the Mo(CH3)F5 + Al(CH3)3 → Mo(CH3)2F4 + Al(CH3)2F ligand-exchange transition state in the gas phase (along the singlet reaction coordinate) was studied in ωB97X-V, where its length of the Mo-F bond being cleaved equals 1.97 Å, its bond order (Mayer) of the Mo–F bond undergoing cleavage equals 0.53, its length of the Al-C bond being cleaved equals 2.02 Å, its bond order (Mayer) of the Al–C bond undergoing cleavage equals 0.85, its length of the forming Mo–C bond equals 3.16 Å and its BO_Mayer(Mo–C) of the forming bond equals 0.23.
the reactant complex of the gas-phase protolysis MoF5 + H2O2 → Mo(OOH)F4 + HF (doublet) was studied in ωB97X-D3(BJ), where its Mo–F separation for the bond that undergoes scission in the reaction equals 1.91 Å, its Mayer bond order (MBO) of the Mo–F bond cleaved during the reaction equals 0.78, its H–O separation for the bond that undergoes scission in the reaction equals 0.98 Å, its Mayer bond order (MBO) of the H–O bond cleaved during the reaction equals 0.93, its Mo-O internuclear distance for the bond formed in going from reactants to products equals 2.26 Å and its Mayer bond order for the molybdenum–oxygen bond established in the course of the reaction equals 0.40.